Calculated properties

At the PBE+D3(BJ) level, a 2D sheet of HfSeS [P3m1, No. 156] (2 layers) shows a cleaving energy of 0.42 J/m².

At the MACE-MPA-0 (machine-learned potential) level, Na2TaNbO6 [R3, No. 146] shows a volume of 12.4 Å3/atom.

At the r2SCAN+D3(BJ)-ATM level, Se substituting for Cl in SrBiO2Cl [Cmcm] (25% Se) shows a net spin magnetisation per cell of 1 Bohr magnetons and a maximum local spin moment of 0.429 Bohr magnetons.

According to PBE, the (11-20) surface of SiGe [R-3m] (7.9 Å film, hydrogen-capped) has an ionization energy of 4.56 eV.